DFT results

1. SmLuO₃ (P2₁/m, #11): DFT (PBE) (remark: 4f levels left out) theoretical lowest direct bandgap 4.03 eV
2. RbNaCO₃ (P6₃/mmc, #194): r2SCAN meta-GGA E_f -1.88 eV atom⁻¹
3. KLi₂CrF₆ (P4mm, #99): r²SCAN+U site magnetic moment (max.) 2.33 μB, μ_0M 0.00 T, energy change from FM to the most stable non-FM ordering -28 meV per magnetic atom
4. Cr₃TeIBr₆ (P3m1, #156): r²SCAN+rVV10 E_f -0.92 eV atom⁻¹